Compound; System; Functional; Remark; σ_max (total electron-impact ionization) [Å²]; Position of the maximum in the electron ionisation cross-section [eV]
gaseous PdH(acac); name: (acetylacetonato)hydridopalladium; binary-encounter-Bethe (BEB) theory on G0W0 levels//ωB97X-D3(BJ); not checked against measurements; 22.9; 80